Q: What does r2SCAN+rVV10 give for a Pt atom (in C8H13Pt; bonded to 7 C, and to Al of the surface) of the adsorbed product of the step Pt(MeCp)Me3 → Pt(MeCp)Me2* + Me* on bare Al(111) (coverage 0.91 per nm²) (remark: the product may have lower forms)?
A: The shortest Pt–C bond length is 2.06 Å, the maximum bond distance r_max(Pt–C) is 2.44 Å, the adsorbate–substrate bond distance d(Pt–Al) is 2.44 Å and the height relative to the topmost heavy atom of the surface before adsorption is 3.1 Å.